* HfZrTiNi₃PdAs₄ [#6]: DFT-r2SCAN Ni 3d orbital occupancy per atom 8.9, occupied Ni 3d band center relative to the Fermi level -2.28 eV, Pd 4d orbital occupancy per atom 9.2, occupied Pd 4d band center relative to the Fermi level -3.88 eV, As 4s orbital occupancy per atom 1.6, occupied As 4s band center relative to the Fermi level -12.25 eV
* Cs₃Pb₂PaTe₆ [#12]: r2SCAN+rVV10 Cs 5p orbital occupancy per atom 6.0, band center ε_5p − E_VBM of occupied Cs states -8.56 eV, Pb 6s orbital occupancy per atom 2.0, band center ε_6s − E_VBM of occupied Pb states -7.00 eV, Pb 6p orbital occupancy per atom 1.7, Pa 6d orbital occupancy per atom 2.8
* Cs₂RbHgCl₅ [#36]: r2SCAN+rVV10 Cs 5p orbital occupancy per atom 6.0, band center ε_5p − E_VBM of occupied Cs states -6.16 eV, Rb 4p orbital occupancy per atom 6.0, band center ε_4p − E_VBM of occupied Rb states -8.81 eV, Hg 5d orbital occupancy per atom 10, band center ε_5d − E_VBM of occupied Hg states -5.22 eV
* YPdPtAl [#186]: DFT-r2SCAN Al 3p orbital occupancy per atom 2.2, occupied Al 3p band center relative to the Fermi level -3.32 eV
* Lu₂Au₂In [#127]: DFT-r2SCAN In 5s orbital occupancy per atom 1.2, occupied In 5s band center relative to the Fermi level -5.70 eV, In 5p orbital occupancy per atom 2.4, occupied In 5p band center relative to the Fermi level -2.57 eV
* Ba₆Ru₃O₁₄ [#143]: DFT-r2SCAN Ba 5p orbital occupancy per atom 5.8, occupied Ba 5p band center relative to the Fermi level -12.29 eV, Ru 4d orbital occupancy per atom 5.6, occupied Ru 4d band center relative to the Fermi level -5.42 eV, O 2p orbital occupancy per atom 4.9, occupied O 2p band center relative to the Fermi level -3.84 eV
* Pd2TiIn [P4/mmm]: DFT-r2SCAN In 5p orbital occupancy per atom 2.3, occupied In 5p band center relative to the Fermi level -3.36 eV
* Mg5HfPt6 [Cmmm]: DFT-r2SCAN Hf 5d orbital occupancy per atom 3.1, occupied Hf 5d band center relative to the Fermi level -3.88 eV, Pt 5d orbital occupancy per atom 9.2, occupied Pt 5d band center relative to the Fermi level -3.78 eV
* Cs₃BaMg₂Br₉ [#164]: r2SCAN+rVV10 Cs 5p orbital occupancy per atom 6.0, band center ε_5p − E_VBM of occupied Cs states -6.69 eV, Ba 5p orbital occupancy per atom 6.0, band center ε_5p − E_VBM of occupied Ba states -11.06 eV, Br 4p orbital occupancy per atom 5.8, band center ε_4p − E_VBM of occupied Br states -1.18 eV
* ZrP₂O₇ [#58]: DFT-r2SCAN Zr 4d orbital occupancy per atom 1.7, band center ε_4d − E_VBM of occupied Zr states -4.10 eV, P 3p orbital occupancy per atom 1.0, band center ε_3p − E_VBM of occupied P states -5.43 eV, O 2p orbital occupancy per atom 5.0, band center ε_2p − E_VBM of occupied O states -2.89 eV
* NiPd₂Sb₂ [#72]: DFT-r2SCAN Ni 3d orbital occupancy per atom 8.9, occupied Ni 3d band center relative to the Fermi level -1.93 eV, Pd 4d orbital occupancy per atom 9.3, occupied Pd 4d band center relative to the Fermi level -3.24 eV, Sb 5s orbital occupancy per atom 1.7, occupied Sb 5s band center relative to the Fermi level -9.60 eV
* Bi₂CdO₆ [#150]: DFT-r2SCAN Bi 6s orbital occupancy per atom 1.0, band center ε_6s − E_VBM of occupied Bi states -8.63 eV, Bi 6p orbital occupancy per atom 1.1, band center ε_6p − E_VBM of occupied Bi states -3.59 eV, Cd 4d orbital occupancy per atom 9.9, band center ε_4d − E_VBM of occupied Cd states -5.68 eV
* NiIn₃Sn [#12]: DFT-r2SCAN Ni 3d orbital occupancy per atom 8.9, occupied Ni 3d band center relative to the Fermi level -1.90 eV, In 5s orbital occupancy per atom 1.2, occupied In 5s band center relative to the Fermi level -4.98 eV, In 5p orbital occupancy per atom 1.9, occupied In 5p band center relative to the Fermi level -3.54 eV
* Sr2PdGa3Ge4 [P-4m2]: DFT-r2SCAN Ge 4s orbital occupancy per atom 1.4, occupied Ge 4s band center relative to the Fermi level -8.64 eV, Ge 4p orbital occupancy per atom 2.9, occupied Ge 4p band center relative to the Fermi level -3.42 eV
* CaCu2F6 [C2/m]: r2SCAN+U Cu 3d orbital occupancy per atom 9.1, band center ε_3d − E_VBM of occupied Cu states -2.63 eV, F 2p orbital occupancy per atom 5.8, band center ε_2p − E_VBM of occupied F states -2.80 eV
* InSnVF₆ [#1]: r2SCAN+U+rVV10 In 5s orbital occupancy per atom 1.8, band center ε_5s − E_VBM of occupied In states -1.24 eV, In 5p orbital occupancy per atom 0.5, band center ε_5p − E_VBM of occupied In states -4.41 eV, Sn 5s orbital occupancy per atom 1.7, band center ε_5s − E_VBM of occupied Sn states -4.27 eV
* FePt₃ [#194]: DFT-r2SCAN Fe 3d orbital occupancy per atom 6.4, occupied Fe 3d band center relative to the Fermi level -4.13 eV, Pt 5d orbital occupancy per atom 9.0, occupied Pt 5d band center relative to the Fermi level -3.66 eV
* Ta₄C₂N [#166]: DFT-r2SCAN Ta 5d orbital occupancy per atom 3.5, occupied Ta 5d band center relative to the Fermi level -3.84 eV, C 2p orbital occupancy per atom 3.3, occupied C 2p band center relative to the Fermi level -5.52 eV, N 2p orbital occupancy per atom 4.2, occupied N 2p band center relative to the Fermi level -6.27 eV
* CsRb6KO [P1]: DFT-r2SCAN Cs 5p orbital occupancy per atom 6.0, occupied Cs 5p band center relative to the Fermi level -11.20 eV, Rb 4p orbital occupancy per atom 6.0, occupied Rb 4p band center relative to the Fermi level -13.26 eV, K 3p orbital occupancy per atom 6.0, occupied K 3p band center relative to the Fermi level -16.35 eV
* ScAg₆Al₆ [#71]: DFT-r2SCAN Sc 3d orbital occupancy per atom 1.9, occupied Sc 3d band center relative to the Fermi level -1.77 eV, Ag 4d orbital occupancy per atom 9.8, occupied Ag 4d band center relative to the Fermi level -5.86 eV, Al 3p orbital occupancy per atom 2.6, occupied Al 3p band center relative to the Fermi level -4.20 eV
* RbPbCuS₂ [#13]: r2SCAN+rVV10 Rb 4p orbital occupancy per atom 6.0, band center ε_4p − E_VBM of occupied Rb states -10.82 eV, Pb 6s orbital occupancy per atom 1.9, band center ε_6s − E_VBM of occupied Pb states -7.42 eV, Pb 6p orbital occupancy per atom 1.7, Cu 3d orbital occupancy per atom 9.7
* Sr2Ta2O7 [Cmcm]: DFT-r2SCAN Ta 5d orbital occupancy per atom 2.4, band center ε_5d − E_VBM of occupied Ta states -3.59 eV, O 2p orbital occupancy per atom 5.0, band center ε_2p − E_VBM of occupied O states -2.16 eV
* C₁₅H₁₃N₃O₅ [#2]: r2SCAN+rVV10 N 2p orbital occupancy per atom 2.8, band center ε_2p − E_VBM of occupied N states -5.81 eV
* MoCoGa [#107]: DFT-r2SCAN Mo 4d orbital occupancy per atom 5.3, occupied Mo 4d band center relative to the Fermi level -2.69 eV, Co 3d orbital occupancy per atom 7.9, occupied Co 3d band center relative to the Fermi level -2.19 eV, Ga 4s orbital occupancy per atom 1.0, occupied Ga 4s band center relative to the Fermi level -7.62 eV
* YBiHgO₄ [#12]: DFT-r2SCAN Hg 5d orbital occupancy per atom 9.7, band center ε_5d − E_VBM of occupied Hg states -6.76 eV, O 2p orbital occupancy per atom 5.0, band center ε_2p − E_VBM of occupied O states -2.56 eV
* CaLa₃Al₈ [#156]: DFT-r2SCAN La 5d orbital occupancy per atom 2.4, occupied La 5d band center relative to the Fermi level -2.00 eV, La 4f orbital occupancy per atom 0.2, occupied La 4f band center relative to the Fermi level -1.29 eV, Al 3p orbital occupancy per atom 2.1, occupied Al 3p band center relative to the Fermi level -2.74 eV
* Heusler TbAg₂In: DFT-r2SCAN In 5p orbital occupancy per atom 2.7, occupied In 5p band center relative to the Fermi level -2.41 eV
* AuV₂O₆ [#2]: r2SCAN+U Au 5d orbital occupancy per atom 9.0, band center ε_5d − E_VBM of occupied Au states -3.69 eV, V 3d orbital occupancy per atom 2.9, band center ε_3d − E_VBM of occupied V states -4.71 eV, O 2p orbital occupancy per atom 4.8, band center ε_2p − E_VBM of occupied O states -4.15 eV
* Bi₂CoAlO₆ [#146]: r2SCAN+U Co 3d orbital occupancy per atom 7.1, band center ε_3d − E_VBM of occupied Co states -2.58 eV, O 2p orbital occupancy per atom 5.1, band center ε_2p − E_VBM of occupied O states -3.06 eV
* CoRuP [Pnma]: DFT-r2SCAN Co 3d orbital occupancy per atom 7.9, occupied Co 3d band center relative to the Fermi level -2.71 eV, Ru 4d orbital occupancy per atom 7.3, occupied Ru 4d band center relative to the Fermi level -3.17 eV, P 3p orbital occupancy per atom 3.5, occupied P 3p band center relative to the Fermi level -6.21 eV
* BaPd₂Si [#194]: DFT-r2SCAN Ba 5p orbital occupancy per atom 6.0, occupied Ba 5p band center relative to the Fermi level -13.89 eV, Pd 4d orbital occupancy per atom 9.4, occupied Pd 4d band center relative to the Fermi level -3.35 eV, Si 3p orbital occupancy per atom 3.1, occupied Si 3p band center relative to the Fermi level -3.10 eV
* P₂O₃F₄ [#54]: r2SCAN+rVV10 P 3p orbital occupancy per atom 1.1, band center ε_3p − E_VBM of occupied P states -5.56 eV, O 2p orbital occupancy per atom 5.0, band center ε_2p − E_VBM of occupied O states -2.28 eV, F 2p orbital occupancy per atom 5.5, band center ε_2p − E_VBM of occupied F states -4.92 eV